DFT results

Compound & Symmetry & Functional & Remark & Formation energy [eV per atom] & experimental value \\
\hline
As1 Se2 Tl1 & No. 14 & hybrid DFT (HSE06) & it relaxed far from the starting structure & -0.26 & - \\
B2 cesium auride & - & r²SCANh & - & -0.36 & - \\
Li2 Mo1 O6 Te1 & No. 14 & HSEsol & - & -1.84 & - \\
aluminum arsenide & - & optB88-vdW & - & -0.60 & formation enthalpy -116.32 kJ/mol, or -0.60279 eV/atom (298.15 K) \\